crystal & theory & remark & result \\
\hline
one gallium atom on an unsupported, defect-free monolayer of InSe & r2SCAN+rVV10 & not checked against measurements; may not be converged & penetration barrier through the sheet from the landing site 1.12 eV \\
one Na atom on free-standing monolayer 1H-MoS2 with a 21.8° tilt boundary of pentagons and heptagons, with Mo-Mo bonds & rev-vdW-DF2 on r2SCAN+rVV10 geometries & not checked against measurements & penetration barrier through the sheet from the landing site 4.71 eV \\
K adatom on a free-standing 1T-TiS2 monolayer containing a single top-layer S vacancy & r2SCAN+rVV10 & not checked against measurements & crossing barrier from the upper face to the lower face, with the landed adatom as initial state 4.82 eV; out-of-plane diffusion barrier across the sheet from the bottom side, from the landing site 4.80 eV \\
one Ir atom on free-standing monolayer 1H-MoS2 with O in place of one S of the upper face & rev-vdW-DF2 on r2SCAN+rVV10 geometries & not checked against measurements & crossing barrier from the upper face to the lower face, with the landed adatom as initial state 2.30 eV; out-of-plane diffusion barrier across the sheet from the bottom side, from the landing site 2.85 eV \\
isolated Ta atom on substrate-free 1H-WSe2 single layer with two side-by-side through-thickness Se divacancies & RPBE on r2SCAN+rVV10 geometries & not checked against measurements; leaving the opening costs more & penetration barrier through the sheet from the landing site 1.38 eV \\
single Sb atom on suspended 1H-MoS2 monolayer with a 21.8° 5-7 tilt grain boundary having S-S bonds & rev-vdW-DF2 on r2SCAN+rVV10 geometries & not checked against measurements & penetration barrier through the sheet from the landing site 1.11 eV \\
1H-WS2 monolayer, free-standing, with two side-by-side S vacancies in the upper S plane and one Ru atom & r2SCAN+rVV10 & not checked against measurements; assumes that the spin changes freely & crossing barrier from the upper face to the lower face, with the landed adatom as initial state 3.65 eV; out-of-plane diffusion barrier across the sheet from the bottom side, from the landing site 1.26 eV \\
one Rh atom on free-standing monolayer h-BN with a four-atom hole (one N and its three neighbours) whose 6 rim atoms each carry one H & r2SCAN+rVV10 & not checked against measurements & penetration barrier through the sheet from the landing site 0.41 eV; Eb for penetration through the sheet, from the most stable site 0.47 eV \\
Mn adatom on a free-standing 1T-TiS2 monolayer containing a single top-layer S vacancy & HSE06+rVV10 on r2SCAN+rVV10 geometries & not checked against measurements & crossing barrier from the upper face to the lower face, with the landed adatom as initial state 2.01 eV; out-of-plane diffusion barrier across the sheet from the bottom side, from the landing site 2.00 eV \\
one Zn atom on suspended graphene with a V2 defect whose 4 dangling-bond atoms are exchanged alternately for N and O & RPBE on r2SCAN+rVV10 geometries & not checked against measurements; a trap on the path costs more to leave; leaving the opening costs more & penetration barrier through the sheet from the landing site 0.00 eV \\
Re (single atom) / free-standing pristine 1L 1H-TaS2 & RPBE on rev-vdW-DF2 geometries & not checked against measurements & penetration barrier through the sheet from the landing site 2.82 eV \\
Sb single atom on pristine 1T-phase ZrS2 monolayer, free-standing & RPBE on r2SCAN+rVV10 geometries & not checked against measurements & penetration barrier through the sheet from the landing site 2.54 eV \\
single Au atom on unsupported 1H-phase WS2 monolayer with one W atom removed & r2SCAN+rVV10 & not checked against measurements; may not be converged; leaving the opening costs more & penetration barrier through the sheet from the landing site 0.15 eV \\
Pd single atom on free-standing 1L h-BN with a four-atom vacancy cluster (one N plus three neighbours) whose 6 rim atoms are substituted by O & RPBE on r2SCAN+rVV10 geometries & not checked against measurements & penetration barrier through the sheet from the landing site 0.23 eV \\
one niobium atom on an unsupported, defect-free monolayer of GaS & HSE06+rVV10 on r2SCAN+rVV10 geometries & not checked against measurements; the top is a crossing of two electronic states; a trap on the path costs more to leave; the highest hop lies on one face, not in the crossing & penetration barrier through the sheet from the landing site 0.05 eV \\
one K atom on free-standing graphene with a six-atom hole (one ring) & HSE06+rVV10 on r2SCAN+rVV10 geometries & not checked against measurements; leaving the opening costs more & penetration barrier through the sheet from the landing site 0.07 eV \\